Computed values

Task: estimate the PBE result for Mo3ReS5Se3 in P3m1.
Answer: magnetic moment per atom 0.0 Bohr magnetons per atom

Q: What does PBE+U give for Gd2Sn2O7 in Fd-3m?
A: The magnetic moment per atom is 1.3 Bohr magnetons per atom.

Q: What does PBEsol give for GaCrP in P-62m (+0.8% uniaxial strain along [1-100])?
A: The magnetic moment per atom is 0.1 Bohr magnetons per atom.

Task: estimate the LDA result for WVS2Se2 in P-6m2 (remark: doubtful: the smearing may have much effect on the result).
Answer: magnetic moment per atom 0.0 Bohr magnetons per atom

Q: What does r2SCAN give for Ni2Si in I4/mmm (on the lattice of Pt2Si)?
A: The magnetic moment per atom is 0.0 Bohr magnetons per atom.

Task: estimate the PBE result for Nb2CrCo9 in No. 186.
Answer: magnetic moment per atom 1.1 Bohr magnetons per atom

Task: estimate the revPBE result for a sheet of NiO (+1.6% uniaxial strain in its plane, at right angles to a shortest lattice vector).
Answer: magnetic moment per atom 0.6 Bohr magnetons per atom

Task: estimate the LDA result for MgMnSeTe in Pmm2.
Answer: magnetic moment per atom 0.0 Bohr magnetons per atom

Q: What does PBEsol give for WCo7 in P4/mmm?
A: The magnetic moment per atom is 1.0 Bohr magnetons per atom.

Task: estimate the PBEsol+U result for a sheet of chromium sulfide bromide (+2.4% uniaxial strain in its plane, at right angles to a shortest lattice vector).
Answer: magnetic moment per atom 1.0 Bohr magnetons per atom

Q: What does PBE+U give for double perovskite Gd2ZnIrO6?
A: The magnetic moment per atom is 1.3 Bohr magnetons per atom.

Q: What does PBEsol give for BaFe2ZrO6 in No. 123?
A: The magnetic moment per atom is 0.5 Bohr magnetons per atom.

Task: estimate the PBE result for Bi2FeAlO6 in No. 146 (+3% uniaxial strain along [0001]).
Answer: magnetic moment per atom 0.5 Bohr magnetons per atom

Q: What does PW91 give for PtNi6 in No. 12 (spins ferromagnetic)?
A: The magnetic moment per atom is 0.6 Bohr magnetons per atom.

Task: estimate the PBEsol result for copper cobaltite spinel.
Answer: magnetic moment per atom 0.1 Bohr magnetons per atom

Q: What does PBEsol give for Ba2FeTeO6 in No. 225?
A: The magnetic moment per atom is 0.4 Bohr magnetons per atom.